{"formula": "sulfur replacing molybdenum at a (112)[1-10] symmetrical tilt boundary in C11b MoSi2", "case": "1.22 solute atoms per nm²", "xc": "RPBE", "remark": "not checked against measurements", "segregation energy from the same sort of site in bulk MoSi2 (negative if bound) at the most stable site [eV]": -1.95}